DFT results

Crystal; Symmetry; Theory; Relative energy vs. the I41/amd polymorph [meV/atom]
SiO2; P6_222, No. 180; non-SCC DFTB (tight binding); -5.49
AuAg; Pm-3m; RPA@r²SCAN; 49.57